PET-OMat-S (machine-learned potential) predicts that double perovskite Ba2ScNbO6 (Fm-3m) (at 8 GPa) has a cell volume per atom of 13.8 Å³/atom.